Calculated properties

Formula & Space group & Functional & K$_{0}$ [GPa] \\
\hline
GaAl$_{2}$As$_{3}$ & Immm & PBEsol & 86 \\